Simulation summary

- Hf2V2CN3(010) surface (C2/m), d_slab = 6.1 Å: DFT (PBEsol) computed electronic band gap 0.00 eV